Calculated properties

BLYP+D3 gives the Sb$_{\mathrm{Te}}$ defect (site 2 of 2) in ordered Ba$_{0.5}$Sr$_{0.5}$Te [R3m] (1-in-14 replacement) (remark: doubtful: it includes the strain energy of another functional's geometry) a substitution energy of 2.4 eV.

optB88-vdW gives NbVMo$_{2}$Se$_{6}$Te$_{2}$ [Imm2] a magnetic moment of 0.1 μB per atom.

revTPSS predicts that the neutral H$_{\mathrm{i}}$ defect in CsC$_{2}$O$_{2}$ [C2/m] (40-atom simulation cell) has a net spin moment of the cell of 1 μB and a largest spin moment on one atom of 0.238 μB.

DFT (PBEsol) predicts that Tl$_{2}$WCl$_{4}$Br$_{2}$ [C2/m] has a volume of 27 Å³ per atom.